DFT results

K atom dissolved interstitially in amorphous SiBCN with 8% H content, E$_{F}$ halfway between the valence and conduction band edges | r2SCAN+rVV10 on r2SCAN geometries (remark: not checked against measurements; the glass is a bond-switching model; the guest binds to a flaw of the glass in some cells) | most stable charge state 1 e
interstitial Zn in low-density vitreous SiO$_{2}$, E$_{F}$ halfway between the valence and conduction band edges | r2SCAN+rVV10 on r2SCAN geometries (remark: not checked against measurements; the glass is a bond-switching model; no lower charge was tried) | most stable charge state 0.00 e